formula	symmetry	case	functional	remark	result
amorphous InGaZnO_x (In/Ga/Zn molar ratio 3/1/1)	-	H atom (neighbours Ga at 1.58 Å (which has 3 O), In at 2.23 Å (4 O); nearest O at 2.29 and 2.47 Å) at an O vacancy with one H 3.0 Å away (charge 0; as H on metal; the missing O was bonded to 2 In, 1 Ga and 1 Zn; the metals nearest to the vacant site are In at 2.0 Å, In at 2.1 Å, In at 2.5 Å, Zn at 2.6 Å and Ga at 3.2 Å)	LAK on r2SCAN geometries	a learned potential made the glass; this form is never the stable one in HSE06	s-channel spin population in the atom's projector augmented-wave sphere 0.012 electrons
one Nb atom on defect-free freestanding single-layer 1T-PtS₂	-	-	RPBE on r2SCAN+rVV10 geometries	not checked against measurements; a trap on the path costs more to leave	cross-layer diffusion barrier starting at the landing site 1.83 eV
bilayer of GaSe-type Ga2SSe (Se-Ga-Ga-S from the bottom) on GaSe in AbbA BaaB stacking	-	site letters run upward, cations lowercase and anions uppercase, layers constrained to equal in-plane lattice constants	DFT-LDA	not checked against measurements	interlayer distance between facing atomic planes 3.153 Å; electrostatic potential offset between vacuum plateaus (top minus bottom) -223.5 mV; interlayer shear phonon frequency with the layers treated as rigid 13.6 1/cm; interlayer breathing mode of rigid layers 26.7 1/cm
alpha-AlF₃	-	Mn interstitial	r²SCAN	-	nearest-neighbour distance dNN of Mn (neighbour: F), charge +1 2.10 Å
α-cristobalite SiO₂(101) with a single-silanol density of 4.9 nm⁻²	-	reaction O-AlMe(OiPr)* + H2O2 → O-Al(OMe)(OiPr)* + H2O (oxidant's insertion; following O-H* + AlMe2(OiPr) → O-AlMe(OiPr)* + CH4; the grafted Al is bonded to one O and one OH of the surface), in-plane supercell area of 1.63 nm²	RPBE//r2SCAN+rVV10	not checked against measurements	transition-state energy above the adsorbed reactants 1.22 eV; TS energy relative to isolated reactants 0.85 eV; reverse activation barrier from an intermediate 4.54 eV
reaction Cu(hfac)2(g) + 8 HCHO(g) → Cu(s) + 3 C2H2(g) + 12 CO(g) + 12 HF(g)	-	hfac: hexafluoroacetylacetonate	rev-vdW-DF2	this method missed its lab check, putting depositions too far uphill	ZPE-uncorrected reaction energy (electronic energies only) 7.29 eV; Gibbs free energy of reaction at 200 °C and 1 bar partial pressure of each gas -6.93 eV; Gibbs free energy of reaction at 300 °C and 1 bar partial pressure of each gas -9.68 eV; Gibbs free energy of reaction at 400 °C and 1 bar partial pressure of each gas -12.42 eV
wurtzite AlN	-	Pd-for-Al substitution, spin magnetic moments of 3 and 2 μB in charge states 0 and -1, respectively	HISS	such values missed their lab check	emission FWHM at 0 K for electron capture in charge state 0 0.54 eV; emission FWHM at 0 K for hole capture in charge state -1 0.51 eV
clean Si(001)-(2×1) with a top layer of Sb	-	neutral N atom on Si's site, A = 2.36 nm² per surface cell	r2SCAN+rVV10	-	mean N–host bond distance at a ninth-layer site 1.84 Å
amorphous Ta2O5 with 4.7 OH per nm²	-	etch step *Ta + *OH + HF(g) + NH3(g) → *Ta-F + H2O(g) + NH3(g) (HF turning OH into H2O, with NH3 as the proton's relay), at a site with one Ta that starts bonded to O at 1.88, O at 1.89, O at 1.90, O at 1.91 and O at 2.05 Å, 1.27 nm² cell	rev-vdW-DF2//r2SCAN+rVV10	not checked against measurements; a higher saddle may lie on the way; one patch of a glass that a learned potential made; the saddle covers only a later part of the step; the surface is metastable, as it has a lower form	barrier height above the first point on the reaction path 0.02 eV; TS energy relative to isolated reactants -1.84 eV
Si2N2O	Cmc21	P on Si's site next to P on Si's site, charge -1, spin 1/2, about C1 symmetry, nucleus: O with 2 Si at 1.62 Å, 3.16 Å from the atom with the most spin	HSE	this charge is never the stable one	¹⁷O hyperfine coupling (Axx + Ayy + Azz)/3 -15.3 MHz; anisotropic part b of the ¹⁷O hyperfine interaction (A∥ = a_iso + 2b) -3.48 MHz; ¹⁷O NQCC -5.54 MHz; EFG asymmetry (Vxx − Vyy)/Vzz 0.27; ∫(ρ↑ − ρ↓) dV over the atom's Voronoi cell 0.038 electrons; net s-electron spin within the atom's projector augmented-wave sphere 0.002 electrons
amorphous-phase SrTiO₃	-	reaction Sr-O + NH3 → Sr-NH2 + H-O of one molecule with one Sr-O bond, one scissile bond of 2.41 Å picked for a low-energy TS, attacked Sr centre bearing 7 O, departing O bearing 2 Ti and 1 Sr at 106° and 159° to the scissile bond	transition-state theory on r2SCAN+rVV10	not checked against measurements; a learned potential made the glass; other bonds change too; may be several orders of magnitude too high; the search is unsure in glasses with a metal; rough, as the saddle's unstable mode wasn't resolved; the attacked bond doesn't fully break; no tunnelling or back reaction	log10 of the number of reactions per bond per second at 25 °C when equilibrated with the gas at 1 bar -2.3
amorphous InGaZnO_x (In/Ga/Zn molar ratio 3/2/1)	-	O atom (neighbours Ga at 1.89 Å (which has 3 O), Zn at 1.93 Å (4 O), In at 2.11 Å (5 O); 3.18 Å from the defect) at an O vacancy (charge 0; the missing O was bonded to 2 In, 1 Ga and 1 Zn; nearest metals Zn at 1.7 Å, Ga at 1.7 Å, In at 2.6 Å, In at 3.0 Å and In at 3.7 Å)	LAK with a full core hole on r2SCAN geometries	such values missed their lab check; a learned potential made the glass	O K-edge NEXAFS onset shift referenced to the same atom without the defect -0.47 eV; shift of the intensity-weighted mean energy of the O K-edge absorption vs. the same atom with the defect absent 0.09 eV
hydroxylated α-Al₂O₃(1-102) surface with 4.1 terminal and 4.1 bridging OH groups per nm²	-	C atom (in C3H9Si; bonded to 3 H and Si; one of 3 alike) of reacted SiMe3Cl (split into C3H9Si (on O) and Cl (on Al)), 0.82 nm⁻² coverage	PBEsol ΔSCF on r2SCAN+rVV10 geometries	not checked against measurements; other products may be lower	C 1s BE shift referenced to C attached to 3 H and one Si in chlorotrimethylsilane vapor -0.73 eV
RuO₄ adsorbed on the clean Ni(111) surface	-	adsorbed as the whole molecule, 1.20 per square nanometre	r2SCAN+rVV10	this method missed its lab check	adsorption energy E_ads (negative = exothermic) -4.76 eV
Y-doped tetragonal HfO₂ (P42/nmc, 12.5% cation substitution, 3.12% of O sites vacant for charge compensation) with dopants sequentially filling adjacent cation planes perpendicular to the b axis of the polar phase	-	Hf₂₈Y₄O₆₂ supercell, cell shape and volume relaxed to zero stress	HSE06 on r2SCAN+rVV10 geometries	the same calculation in r2SCAN+rVV10 missed its lab check; the tetragonal cell is distorted, and is tetragonal only on average	relative energy with respect to the ferroelectric Pca2_1 phase -3.4 meV per formula unit
Si–Ge bond oxidation in Si(GeH₃)(SiH₃)(OH)-GeH₃ (SiGe cluster model) by aqueous H₂O₂	-	stepwise oxidation mechanism, 3 additional explicit waters, etchant concentration 1 mol/L	r2SCAN-D4/SMD//B3LYP-D4	this method missed its lab check; ωB97M-V's barriers for Ge and SiGe are far above those from measured etch rates	Gibbs free energy barrier at 25 °C (largest rise from the reactants or any preceding minimum) 61.2 kJ/mol; log10 of the per-bond transition state theory rate in s⁻¹ at 25 °C in 1 M etchant 2.1
4H-SiC	P63mc	Cl on C's site next to interstitial O, 4H polytype, charge 0, Cs symmetry	HSE06 at r2SCAN's lattice	-	average distance between the defect O atom and 2 neighboring Si atoms 1.688 Å
amorphous GaZnO_x (Ga/Zn = 5/1)	-	O atom (of a hydroxyl; neighbours Ga at 1.96 Å (which has 5 O), Ga at 1.97 Å (5 O); H at 0.974 Å; 0.97 Å from the defect) at interstitial H (charge -1; as a hydroxyl; nearest metals Ga at 2.4 Å, Ga at 2.5 Å, Ga at 2.5 Å, Ga at 2.7 Å and Ga at 2.9 Å)	HSE06 ΔSCF on r2SCAN geometries	a learned potential made the glass; metals trap two of the electrons; includes a lasting rearrangement of the glass; without the cell's charged background, about 0.2 eV higher per unit of positive charge	ΔEB(O 1s) with respect to the pristine-film O average 0.96 eV
surface step CHCHC* → CHC* + CH* on Al-terminated ZrAl₃(110) with the D0₂₃ structure	-	-	harmonic transition-state theory on RPBE//rev-vdW-DF2	-	log10 k_fwd (s⁻¹) at 200 °C -1.5; log10 k_fwd (s⁻¹) at 300 °C 1.1; log10 k_fwd (s⁻¹) at 400 °C 2.9; log10 of the reverse rate constant in s⁻¹ at 300 °C, per site at unit coverages 5.5
aqueous cleavage of the Ga-O bond of Ga(OH)2(H2O)-OZn(OH)(H2O)2 (a cluster model of an oxide of In, Ga, Zn or Sn, such as IGZO or ITO) by HF with H3O⁺	-	pathway with the new ligand coordinating to the metal first, 3 additional explicit waters, preformed etchant complex at 1 mol/L	LC-ωPBE-D3(BJ)/SMD//B3LYP-D4	this method missed its lab check; includes the metal's uptake of water; the metal may hold too few waters; forms with a further bridge, which can be much lower, were left out	free energy of the pre-reaction complex with respect to the isolated reactants at 25 °C -74.0 kJ/mol; Gibbs energy of activation Δ‡G for TS1 measured from the isolated reactants (formation of the Ga-F bond, 25 °C) -42.0 kJ/mol; Gibbs energy change from the separated reactants to transition state 2 (Ga–O bond scission accompanied by 2 hydrogen transfers) at 25 °C -38.3 kJ/mol
amorphous Ga2O3	-	O atom (bonded to 3 Ga; 2.56 Å from the defect) at an O vacancy holding one H (charge -1; as H on metal; the missing O was bonded to 3 Ga; nearest metals Ga at 1.9 Å, Ga at 1.9 Å, Ga at 2.0 Å, Ga at 2.6 Å and Ga at 3.2 Å)	LAK on r2SCAN geometries	such values missed their lab check; a learned potential made the glass; metals trap two of the electrons	C_Q(¹⁷O) 6.16 MHz
hydroxylated m-HfO₂(-111) with terminal and bridging OH coverages of 2.3 and 2.3 nm⁻²	-	adsorbed product of the step O-HfBr3* + H2O → O-HfBr2(OH)* + HBr (earlier: HfBr4 binds at O-H and loses Br as HBr), 0.76 nm⁻² coverage	r2SCAN on r2SCAN+rVV10 geometries	the product may have lower forms	vacuum-level shift upon adsorption (vs. the adsorbate-free surface) 0.61 eV
fluorinated (-111) facet of m-HfO₂ carrying 18.3 F per square nanometre	-	reaction Hf(TMEDA)* + 4 F* → Hf vacancy + HfF4(TMEDA)(g) (TMEDA = tetramethylethylenediamine) at a top Hf atom (originally bonded to 6 F; already out on the surface, 6.3 Å from its lattice site), reconstructed surface, 1.31 nm² cell	RPBE//r2SCAN+rVV10	not checked against measurements; the surface has many rebuilt forms, and lower ones may exist; the surface is metastable, as it has a lower form	E_des(etch product) 0.25 eV
amorphous Ga-Zn oxide (Ga:Zn = 1:5)	-	Zn atom (bonded to 4 O; 3.79 Å from the defect) at interstitial H (charge -1; as H on metal; nearest metals Zn at 1.6 Å, Ga at 2.6 Å, Zn at 2.7 Å, Zn at 3.0 Å and Ga at 3.0 Å)	r²SCAN	not checked against measurements; a learned potential made the glass; usually not the lowest form at this charge; includes a lasting rearrangement of the glass; without the cell's charged background, about 0.2 eV higher per unit of positive charge; with the core hole its sign may differ	initial-state Zn 1s core-level binding energy shift relative to the Zn average in the defect-free film -0.27 eV; Zn 1s BE shift (initial state only, same atom, defective minus pristine) 0.09 eV